Simulation summary

We ran rev-vdW-DF2 on O₃ on the TMM-covered Ru(0001) surface (2.0 TMM nm⁻²) (1.02 nm² cell, tmm: trimethylenemethane) (remark: an adsorbed state may be short-lived; it may split as it lands) and found that its smallest bond length between O of the adsorbate and Ru of the surface is 1.96 Å and its longest oxygen-oxygen bond length in the adsorbate is 1.45 Å.